Calculated properties

a free-standing (101) film of 8 cation layers cut from polar orthorhombic (Pca21) Hf0.5Zr0.5O2 (polar axis c, Hf and Zr in alternate planes, at +3% biaxial strain, with 1 × (OH⁻ added on the positive face and H⁺ added on the negative face) per 39 Å² cell) was studied in HSE06 on r²SCAN+rVV10 geometries (remark: not checked against measurements; includes the effect of the field from its faces' net charge), where its excess energy per surface area (mean of both faces, relative to the equally strained crystal and free H2O at 0 K) equals 1.137 J/m², its energy relative to the bulk monoclinic (P21/c) phase without strain and free H2O at 0 K equals 473.9 meV per cation and its adsorption energy ΔE_ads of H2O on the bare slab, normalized per pair of surface charges added (negative if stabilizing) equals -2.180 eV.
a free-standing (111) film of 8 cation layers cut from polar orthorhombic (Pca21) HfO2 (polar axis c, with 4 × (O replaced by 2 F) on each face per 45 Å² cell) was studied in PBEsol on r²SCAN+rVV10 geometries (remark: not checked against measurements; includes the effect of the field from its faces' net charge), where its surface excess energy per unit area, averaged over the top and bottom surfaces and referenced to the crystal and free HF and H2O at 0 K equals -0.660 J/m^2, its relative energy (references: monoclinic P21/c bulk, free HF and free H2O, 0 K) equals -55.7 meV per cation and its ΔE per O → 2 F exchange vs. the bare slab (HF in, H2O out, negative if favorable) equals -1.537 eV.
a free-standing (111) slab of polar orthorhombic (Pca21) ZrO2 with 5 cation layers (polar axis c, with 4 × (O replaced by NH) on each face per 46 Å² cell) was studied in r²SCAN on r²SCAN+rVV10 geometries (remark: not checked against measurements; includes the effect of the field from its faces' net charge), where its surface excess energy per unit area, averaged over the top and bottom surfaces and referenced to the crystal and free NH3 and H2O at 0 K equals 2.906 J/m^2, its relative energy (references: monoclinic P21/c bulk, free NH3 and free H2O, 0 K) equals 880.1 meV per cation and its substitution energy relative to the clean slab, per O replaced by NH, with NH3 as reactant and H2O as by-product (negative if exothermic) equals 1.112 eV.